First-principles data

Crystal; Functional; Remark; ΔVt [V]; Δt (thickness added to the stack) [angstrom]; Excess energy per cation over the crystalline oxide [eV]
a-SiO2/largely crystalline HfO2 stack with a dipole layer of 75% Ti/25% Sn oxide; r2SCAN; a learned potential made the glass; -0.150; 2.549; 0.380